According to ωB97M-V//ωB97X-D3(BJ), gaseous IrO(hfac)(CO)2 (hfac: hexafluoroacetylacetonate) has an E(triplet) − E(singlet) of 39.0 kJ/mol.